First-principles data

GdScO3 (space group Pnma) | r²SCAN | largest single-site spin moment (m<sub>max</sub>) 6.756 μ_B